Simulation summary

r2SCAN gives the (010) surface of triclinic ZnVSF5 (P-1, triclinic) (outermost layer 2 F (out of 3 F), subsurface V) a work function of 6.4 eV.
HSE06 predicts that a pair made of interstitial iron and aluminum at a substitutional site in diamond cubic silicon has a pairing energy (> 0 is attractive) for Al_Si (q = -1) + Fe_i (q = +1) + h⁺ → (Al_Si-Fe_i) (q = +1) of 0.83 eV and a pairing energy (> 0 is attractive) for Al_Si (q = -1) + Fe_i (q = +1) → (Al_Si-Fe_i) (q = 0) of 0.66 eV.
r2SCAN+rVV10 with HSE06 band edges predicts that Cs vacancy in CsAgCl2 (Cmcm) (remark: further charges may be stable) has a spectral width of the emission at T = 300 K (e⁻ capture, initial q = 0) of 0.47 eV.
HSE06 predicts that interstitial Ge in Al4GeO8 (C2/m) (remark: further charges may be stable) has a (+4/+2) CTL above the VBM of 1.47 eV, a (+4/+2) CTL below the CBM of 4.48 eV, a (+2/0) CTL above the VBM of 3.90 eV and a (+2/0) CTL below the CBM of 2.05 eV.
HSE06 predicts that the (001) surface of monoclinic Ba2Cu(BO3)2 (C2/m, monoclinic) (outermost layer Ba, subsurface 2 O, from the bulk band edges) has an E_vac − E_CBM of 0.9 eV.
r2SCAN with HSE06 band edges gives lead incorporated on the thallium sublattice in monoclinic Tl3BS3 (P21/m, monoclinic) (defect at 4f (0.28, 0.55, 0.67), synthesis conditions under which it forms most readily) an energy of formation for net charge +1 with the electron chemical potential at the VBM of -0.57 eV and an energy of formation for net charge 0 with the electron chemical potential at the VBM of 1.18 eV.
HSE06 gives a pair made of yttrium incorporated on the titanium sublattice and yttrium incorporated on the titanium sublattice in anatase (titanium dioxide) a pairing energy (> 0 is attractive) for EF = Ev + Eg/2 of -0.11 eV, a pairing energy (> 0 is attractive) for n-type limit, EF = Ec of -0.11 eV and a pairing energy (> 0 is attractive) for neutral defects of 0.20 eV.
HSE06 gives the (101) surface of tetragonal TlSn2Br5 (I4/mcm, tetragonal) (outermost layer half a layer of Br, subsurface Br and Sn, from the bulk band edges) a valence band maximum below the vacuum level of 6.7 eV.
r2SCAN+rVV10 predicts that the (011) surface of orthorhombic Ba3SiO (Imma, orthorhombic) (outermost layer half a layer of Ba, subsurface Si, from the bulk band edges) has an E_vac − E_CBM of 2.4 eV.
HSE06 gives the (010) surface of thenardite-type silver sulfate (outermost layer 2 O, subsurface Ag, from the bulk band edges) an E_vac − E_CBM of 4.2 eV.
r2SCAN+rVV10 with HSE06 band edges predicts that iodine incorporated on the tellurium sublattice in orthorhombic BaSc2Te4 (Pnma, orthorhombic) (Wyckoff position 4c at (0.3, 0.25, 0.85), growth conditions giving the defect its lowest formation energy) has an energy of formation for net charge +1 with the electron chemical potential at the VBM of -0.40 eV and an energy of formation for net charge 0 with the electron chemical potential at the VBM of 0.62 eV.
r2SCAN predicts that the (101) surface of tetragonal TmPd2Si2 (I4/mmm, tetragonal) (outermost layer half a layer of Tm, subsurface Pd) has a surface energy γ of 1.7 J/m².